Calculated properties

cubic perovskite TlMgF<sub>3</sub>, Zn<sub>Tl</sub>, sublattice concentration 1/8 / r2SCAN+rVV10 / total magnetic moment per cell 1 μ_B / max. atomic spin moment m<sub>s</sub> 0.340 μ_B
Ga4AlBP6 in P3m1 / r2SCANh / calculated max. energy gap near E<sub>F</sub> 1.517 eV / calculated occupied-unoccupied gap 1.517 eV
Al<sub>3</sub>NiTi<sub>12</sub> in #123, neutral V<sub>Ti</sub> (site 4 of 5), 32-site supercell, all Δμ = 0 relative to the elemental phases / BEEF-vdW (remark: doubtful: it includes the strain energy of another functional's geometry) / energy of formation 1.69 eV
ordered Sn<sub>0.5</sub>Ge<sub>0.5</sub>S<sub>0.5</sub>Se<sub>1.5</sub> in #156, Sb<sub>Ge</sub> (next to 6 Se), sublattice concentration 1/6 / r2SCAN+D3(BJ) / calculated occupied-unoccupied gap 0.000 eV
NiPtTi<sub>2</sub>Si<sub>2</sub> in #160, neutral V<sub>Ti</sub> (10-fold site), supercell size: 24 atoms / DD-PBE0 (remark: doubtful) / calculated max. energy gap near E<sub>F</sub> 0.378 eV / calculated occupied-unoccupied gap 0.378 eV
MoY<sub>2</sub>Ba<sub>3</sub>O<sub>9</sub> in #164, neutral V<sub>O</sub> (6-fold site), 30-site supercell, all Δμ = 0 relative to the elemental phases / r2SCAN+rVV10 / energy of formation 5.41 eV
Pt2BiSe3 in R-3m, neutral Pt vacancy (6-fold site), 48-atom cell, from the pure elements / r2SCAN+D3(BJ) / energy of formation 1.17 eV
HoPd2Si2 in I4/mmm / PBEsol+DMFT (remark: 4f levels left out) / calculated energy band gap 0.00 eV
AgMgP in #216 / rSCAN (remark: doubtful: it includes the strain energy of another functional's geometry) / ΔH<sub>f</sub> -0.41 eV/atom
stibnite Sb2S3 in Pnma, Na substituting for Sb (3-fold site), 1 in 16 / HSE06+D3(BJ) / calculated max. energy gap near E<sub>F</sub> 1.479 eV / calculated occupied-unoccupied gap 0.000 eV; vs observed: undoped Sb2S3 (Pnma): band gap = 1.78 eV (direct)
RhPoBr in #12, isolated sheet, layer number N = 1 / HSE06+D3 / cleavage energy 0.28 J m-2
ordered Sc<sub>0.5</sub>Al<sub>0.5</sub>N in #12, Si<sub>Al</sub> (site 3 of 3), sublattice concentration 1/8 / DFT (r2SCAN) / unit-cell parameter a 13.39 Å / b-axis lattice constant 3.000 Å / cell length c 10.04 Å / average bond length at the dopant site (6 nearest neighbors) 2.030 Å / relative variation of the volume per atom -0.624 %
AsP<sub>5</sub> in #8, isolated sheet, layer number N = 1 / DFT (LDA) / electron effective mass m* 0.17 m_0
Nb<sub>2</sub>ZrCN<sub>2</sub> in #164, Ta<sub>Zr</sub>, sublattice concentration 1/4 / DFT (r2SCAN) / near-Fermi-level density of states (DOS, window half-width ≈ 0.4 eV) 0.395 states/eV per atom
Sn<sub>2</sub>ZnGd in #129 / DFT (r2SCAN) / calculated energy band gap 0.00 eV
Al<sub>2</sub>Ru in #139, Mg<sub>Ru</sub>, sublattice concentration 1/9 / WC (remark: doubtful: it includes the strain energy of another functional's geometry) / substitution energy 2.62 eV